DFT results

trigonal RuCoNiAl3 (P3m1) by PBEsol => density of electronic states g(E) within roughly 0.4 eV on either side of the Fermi level 0.435 states/eV per atom
tetragonal indium (I4/mmm) by HSE06 (remark: doubtful) => density of electronic states g(E) within roughly 0.4 eV on either side of the Fermi level 0.374 states/eV per atom
TaNbInC (P-6m2), Zr substituting for Ta, 1 in 8 by r²SCAN => density of electronic states g(E) within roughly 0.4 eV on either side of the Fermi level 0.401 states/eV per atom
Cu3Au-type TiPt3, substitutional Zr on the Pt site (Zr(Pt)), 16.7% Zr doping by HSE12s => density of electronic states g(E) within roughly 0.4 eV on either side of the Fermi level 0.591 states/eV per atom
tetragonal Pd12Ag3Cu (P4/mmm), neutral Pd-site vacancy (V(Pd)) (site 2 of 5), 32 atoms/cell by PBEsol => density of electronic states g(E) within roughly 0.4 eV on either side of the Fermi level 1.014 states/eV per atom
Cs2IrFCl5 (I4mm), neutral Cl vacancy (site 1 of 2), 36-atom cell by PBEsol => density of electronic states g(E) within roughly 0.4 eV on either side of the Fermi level 0.677 states/eV per atom, spin polarization near EF -28.51 %, total spin magnetic moment of the cell 2.98 μB, highest spin magnetic moment among all atomic sites 0.434 μB
Pt2S3 (R-3m) by r2SCAN+rVV10+SOC => density of electronic states g(E) within roughly 0.4 eV on either side of the Fermi level 0.244 states/eV per atom
hexagonal Sc3PtGa5 (P-62m), neutral Sc-site vacancy (V(Sc)), 27 atoms/cell by HISS => density of electronic states g(E) within roughly 0.4 eV on either side of the Fermi level 0.239 states/eV per atom
PtPd2Te3Se3 (P3m1) by r²SCAN => density of electronic states g(E) within roughly 0.4 eV on either side of the Fermi level 0.391 states/eV per atom
tetragonal Sr5Ge3 (I4/mcm), substitutional Sb on the Ge site (Sb(Ge)) (9-fold site), 1 in every 12 substituted by r²SCAN => density of electronic states g(E) within roughly 0.4 eV on either side of the Fermi level 0.333 states/eV per atom
monoclinic ordered Sc1.5In0.5HfN3 (Pm) by PBEsol => density of electronic states g(E) within roughly 0.4 eV on either side of the Fermi level 0.184 states/eV per atom
AuCuIn2Sn4 (P3m1), neutral Cu-on-Sn antisite (next to 3 Au and 3 In), 32-atom cell by HSEsol => density of electronic states g(E) within roughly 0.4 eV on either side of the Fermi level 0.402 states/eV per atom
Nb5V3C3N5 (P3m1) by SG4 => density of electronic states g(E) within roughly 0.4 eV on either side of the Fermi level 0.526 states/eV per atom
orthorhombic TaWMoP3 (Pmm2), neutral Ta interstitial (Ta(i)), 48 atoms/cell by SOGGA => density of electronic states g(E) within roughly 0.4 eV on either side of the Fermi level 0.438 states/eV per atom
cubic Cu3CoSe4 (P-43m) by r²SCAN => density of electronic states g(E) within roughly 0.4 eV on either side of the Fermi level 0.632 states/eV per atom, spin polarization near EF -5.07 %, highest spin magnetic moment among all atomic sites 2.246 μB
triclinic Y3Sc3SiSe3S2 (P1) by PBEsol => density of electronic states g(E) within roughly 0.4 eV on either side of the Fermi level 0.417 states/eV per atom
CaPd4Au8 (C2/m) by HSE06 => density of electronic states g(E) within roughly 0.4 eV on either side of the Fermi level 0.256 states/eV per atom
tetragonal Sc2Pt3CuSi4 (P-4m2), neutral Pt-site vacancy (V(Pt)) (12-fold site), 40 atoms/cell by r2SCAN+SOC => density of electronic states g(E) within roughly 0.4 eV on either side of the Fermi level 0.407 states/eV per atom
NiAs-type ZrTe (P63/mmc) by PBEsol => density of electronic states g(E) within roughly 0.4 eV on either side of the Fermi level 0.416 states/eV per atom, shear modulus (VRH average) 66.20 GPa, Young's modulus (Voigt–Reuss–Hill average) 164.2 GPa, stiffness matrix element C11 145.5 GPa, stiffness matrix element C12 65.29 GPa, stiffness matrix element C13 85.35 GPa
ScInMnSe3 (Cmcm), Tl substituting for In, 1 in 6 by PBEsol (remark: not the ground state) => density of electronic states g(E) within roughly 0.4 eV on either side of the Fermi level 0.295 states/eV per atom, spin polarization near EF -26.14 %, total spin magnetic moment of the cell 28.06 μB, highest spin magnetic moment among all atomic sites 3.854 μB
cubic RhPd3 (Pm-3m), neutral interstitial H atom (H(i)), 32 atoms/cell by HSE12s => density of electronic states g(E) within roughly 0.4 eV on either side of the Fermi level 0.992 states/eV per atom
monoclinic Ge5Si2C (Pm), substitutional As on the Ge site (As(Ge)) (site 3 of 5), 1 in every 20 substituted by PBEsol (remark: doubtful: a missing or small moment may come from starting with too little spin, or none) => density of electronic states g(E) within roughly 0.4 eV on either side of the Fermi level 0.181 states/eV per atom
W2N3 (P63/mmc), Cr substituting for W, 1 in 16 by MS-PBEl => density of electronic states g(E) within roughly 0.4 eV on either side of the Fermi level 0.385 states/eV per atom
B2 RuAl (Pm-3m), Sb substituting for Al, 12.5% Sb by optB88-vdW (remark: doubtful) => density of electronic states g(E) within roughly 0.4 eV on either side of the Fermi level 0.623 states/eV per atom
Nb2F5 (Im-3m), neutral Nb vacancy, 42-atom cell by AM05 (remark: doubtful: the average over energy may be far from the value at the Fermi level itself, and can even change the other way) => density of electronic states g(E) within roughly 0.4 eV on either side of the Fermi level 0.264 states/eV per atom
tetragonal Co4NiSi5 (P4/m) by HSE06 => density of electronic states g(E) within roughly 0.4 eV on either side of the Fermi level 0.273 states/eV per atom, spin polarization near EF -41.84 %, highest spin magnetic moment among all atomic sites 0.828 μB
monoclinic ordered Hf0.25Ti1.75TaFe (C2/m) by r²SCAN => density of electronic states g(E) within roughly 0.4 eV on either side of the Fermi level 0.993 states/eV per atom, spin polarization near EF -1.53 %, highest spin magnetic moment among all atomic sites 1.459 μB, excess enthalpy over a mechanical mixture of I4/mmm Ti2TaFe and I4/mmm Hf2TaFe 8.422 meV atom⁻¹
orthorhombic In2BiSe (Fddd) by r²SCAN => density of electronic states g(E) within roughly 0.4 eV on either side of the Fermi level 0.301 states/eV per atom
monoclinic Zr4N3 (C2/m), neutral N-site vacancy (V(N)) (site 2 of 2), 42 atoms/cell by r2SCAN+SOC => density of electronic states g(E) within roughly 0.4 eV on either side of the Fermi level 0.398 states/eV per atom
Ca2Au3Bi (P6/mmm), Zr substituting for Ca (next to 12 Au and 2 Ca), 1 in 12 by HSE06 (remark: doubtful) => density of electronic states g(E) within roughly 0.4 eV on either side of the Fermi level 0.280 states/eV per atom
tetragonal Sc4RuAg (P4/mmm), substitutional Os on the Ru site (Os(Ru)), 1 in every 4 substituted by r2SCAN+SOC => density of electronic states g(E) within roughly 0.4 eV on either side of the Fermi level 1.073 states/eV per atom
tetragonal LaAuAl6 (P4/mmm) by LDA => density of electronic states g(E) within roughly 0.4 eV on either side of the Fermi level 0.330 states/eV per atom